* orthorhombic diantimony trisulfide, Cu at an interstitial site (Cuᵢ): r2SCAN+rVV10 with HSE06 band edges (remark: a lower state may be missing) lowest stable charge state q -3 e
* cassiterite (tin(IV) oxide), substitutional Pd impurity at the Sn site (Pd_Sn), charge +1, spin 1/2, about C2v symmetry, nucleus: Pd with 6 O at 1.95 to 2.00 Å, part of the defect, 1.95 Å from the atom with the most spin: PBEsol on HSE06 geometries (remark: transition-metal guests' couplings missed their lab check; the orbital term is left out, and may be large) anisotropic hyperfine parameter b for ¹⁰⁵Pd (A∥ = a + 2b) 15.2 MHz
* a single Ag adatom on Ru(0001) under 3% of biaxial tension: transition-state theory on PBEsol with r2SCAN+rVV10's prefactor (remark: not checked against measurements) single-path hopping rate in the most favorable direction at 25 °C 4.4e+10 s⁻¹
* alpha-cristobalite SiO₂ (101) surface carrying 4.9 × 10¹⁴ single silanols/cm², band of the Si-O stretch of OH bonded to Si (mixed with the bend of OH bonded to Si; motion of the slab's own bonds; 6 modes per cell) at the reacting site after the step O-SiMe3* + [AlMe2(OiPr)]2 → O-Al2Me3(OiPr)2* + SiMe4 (earlier: SiMe3(NMe2) binds at O-H and loses NMe2 as HNMe2), 1.6 nm² cell: r2SCAN+rVV10 (remark: not checked against measurements; the product may have lower forms) infrared intensity I_⊥ (per cell, field perpendicular to the surface plane) 360 km/mol
* hafnium zirconate [Pc, monoclinic], substitutional Si impurity at the Hf site (Si_Hf), net spin 0 μB at charge 0 and 1 μB at charge -1, in a metastable form at charge 0: HISS (remark: other motions may carry the capture; one vibration describes it poorly; the host also self-traps holes; from an extrapolated curve; such barriers missed their lab check, and real ones can be far lower) activation barrier for capture of a hole at charge -1, Marcus model 1.18 eV
* gas-phase dissociative electron attachment e⁻ + BCl2(StBu) → BCl(StBu) + Cl⁻: CCSD(T)//ωB97X-D3(BJ) (remark: not checked against measurements) thermochemical threshold at 0 K 1.38 eV
* amorphous indium-zinc oxide (2:1 In:Zn), O atom (bonded to 4 In; 3.87 Å from the defect) at an O vacancy (charge 0; the missing O was bonded to 3 In; nearest metals In at 1.7 Å, In at 2.3 Å, In at 2.5 Å, In at 3.0 Å and In at 3.2 Å): DFT-r2SCAN (remark: not checked against measurements; a learned potential made the glass; the structure isn't a minimum in HSE06; with the core hole its sign may differ) initial-state O 1s binding energy relative to the average for oxygen in the defect-free film 0.54 eV, initial-state chemical shift of the O 1s XPS binding energy from the same atom's defect-free value 0.02 eV
* amorphous Al2O3 on amorphous In3GaZn2O8, O atom (bonded to 2 Ga at 1.89 Å and 1 In at 2.15 Å; 4.5 Å from the defect's centre; 1.1 Å into the amorphous In3GaZn2O8 from the interface) at an O vacancy (charge +2; 1.1 Å into the amorphous In3GaZn2O8 from the interface) in a stack: PBEsol ΔSCF on HSE06 geometries (remark: atoms' shifts narrowly missed their lab check; one small model of the interface; includes a wider rearrangement of the stack) contribution of final-state screening to the oxygen 1s XPS shift compared with the same atom without the defect 0.14 eV
* Nd/F co-substituted anatase TiO₂ with 1 Nd on the Ti sublattice and 1 F on the O sublattice per 16 f.u., lowest arrangement found, stress-free, space group P1: r2SCAN+rVV10 (remark: not checked against measurements) effective coordination number of Nd 5.8, largest deviation of Nd from its ideal lattice site 0.05 Å, largest deviation of O from its ideal lattice site 0.51 Å, largest deviation of F from its ideal lattice site 0.78 Å
* monoclinic hafnium(IV) oxide [P2₁/c, monoclinic], pair made of a substitutional Ta impurity at the Hf site and a substitutional C impurity at the O site (Ta_Hf–C_O), charge +3, on the O site with 3 Hf at 2.04 to 2.14 Å, atom: Ta with 6 O at 1.96 to 2.29 Å and 1 C at 2.03 Å, part of the defect: r2SCAN ΔSCF (remark: such values missed their lab check, which had only other elements; the frozen core may make Ta's shifts 10 to 20% too large) Ta 4f XPS chemical shift vs. Ta on the Hf site (q = +1) -0.36 eV, initial-state component of the Ta 4f XPS chemical shift, referenced to tantalum substituting for hafnium in the +1 charge state -0.33 eV, core-hole screening contribution to the Ta 4f binding-energy shift with respect to substitutional Ta_Hf with charge +1 -0.03 eV
* hexagonal lanthanum sesquioxide [P3̄m1, trigonal], pair made of the O vacancy and a substitutional Si impurity at the La site (V_O–Si_La), charge +3, at a 4-fold site of O, 6-fold site of O and a 4-fold site of O, C1 symmetry: DFT-r2SCAN mean separation of the defect's silicon atom from 4 neighbouring oxygen atoms 1.666 Å, total spin moment m_spin 0 Bohr magnetons
* gallium(III) antimonide, substitutional Bi impurity at the Sb site (Bi_Sb): DD-RSH-CAM only thermodynamically stable charge state 0.00 e
* SiH₃I* on Si-terminated Mo₅Si₃(110): detailed balance with unit sticking on optB88-vdW//rev-vdW-DF2 (remark: the same calculation in rev-vdW-DF2 missed its lab check on binding energies; some starts fell apart, so it may be short-lived) base-10 logarithm of the desorption rate constant in s⁻¹ at 200 °C 3.2, base-10 logarithm of the desorption rate constant in s⁻¹ at 300 °C 5.5, base-10 logarithm of the desorption rate constant in s⁻¹ at 400 °C 7.1
* Ni solute at the fcc Cu Σ7 (321)[1̄11] STGB, substituting for Cu, 1.05 solute atoms per nm²: r2SCAN + Landauer transport (remark: this method missed its lab check on pure metals' clean boundaries; the solute hardly binds there; the solute's site lies off the boundary plane; may not be converged) change in specific resistance relative to the clean grain boundary 0.012 fΩ m², area-normalized resistance 0.169 fΩ m², R̄ 16.2 %, ballistic Landauer conductance per unit area 0.9591 ×10¹⁵ S/m²
* amorphous indium-gallium oxide (3:1 In:Ga), O atom (bonded to 4 In; 3.13 Å from the defect) at an O vacancy holding two H (charge 0; as two H on metals; the missing O was bonded to 3 In and 1 Ga; nearest metals In at 2.1 Å, Ga at 2.2 Å, In at 2.3 Å, In at 2.4 Å and In at 3.3 Å): DFT-r2SCAN (remark: such values missed their lab check; a learned potential made the glass) NQCC C_Q for ¹⁷O -1.82 MHz, quadrupolar asymmetry 0.50
* aqueous oxalic acid attack breaking the Al-N bond of Al(OH)₂(H₂O)-NHAl(OH)₂(H₂O) (AlN cluster model), 3 further explicit waters, etchant at 1 mol/L, a path on which the metal first binds the new group: r2SCAN-D4/SMD//B3LYP-D4 (remark: this method missed its lab check; no saddle was found, so a constrained structure stands in for it; includes the metal's uptake of water; the metal may hold too few waters; forms with a further bridge, which can be much lower, were left out) ΔG_TS2 relative to the free reactants (Al-O bond forming, T = 25 °C) -36.0 kJ mol⁻¹